Calculated properties

[HSE06 hybrid DFT] Ga7AlAs8 in F-43m, Pd on Al's site, an ordered alloy (remark: spin-orbit coupling matters here, and is left out; less sure for a partly filled d or f shell; a lower state may be missing): transition level above valence band (-1/-2) = 1.16 eV, transition level below conduction band (-1/-2) = 0.33 eV
[r²SCAN+rVV10 with HSE06 band edges] 1T-HfS₂, Ru in an interstitial position (remark: a lower state may be missing; less sure for a partly filled d or f shell; a charge may not be stable): transition level above valence band (-1/-2) = 1.71 eV, transition level below conduction band (-1/-2) = 0.15 eV